gaseous BH2(CF3); PBE0-D3(BJ); dipole moment μ: 1.88 D; E(HOMO): -10.14 eV; calculated E_gap (HOMO-LUMO): 7.38 eV; E_ZPVE: 90.3 kJ/mol; absolute entropy at 298 K (standard state): 305 J/(mol K); harmonic wavenumber of the most intense infrared absorption: 1179 cm-1
gaseous NiF(OH), name: fluoro(hydroxo)nickel; ωB97M-V without VV10//ωB97X-D3(BJ); permanent dipole moment: 2.30 D
gaseous Ru(acnac)2, acnac: 4-methylamino-3-penten-2-onato; PBE0-D3(BJ); dipole moment μ: 0.00 D; E(HOMO): -5.15 eV; calculated E_gap (HOMO-LUMO): 3.43 eV; E_ZPVE: 811.5 kJ/mol; absolute entropy at 298 K (standard state): 599 J/(mol K); harmonic wavenumber of the most intense infrared absorption: 1577 cm-1
gaseous AlEt2; PBE0-D3(BJ); dipole moment μ: 0.56 D; E(HOMO): -4.94 eV; calculated E_gap (HOMO-LUMO): 3.11 eV; E_ZPVE: 335.4 kJ/mol; absolute entropy at 298 K (standard state): 369 J/(mol K); harmonic wavenumber of the most intense infrared absorption: 3034 cm-1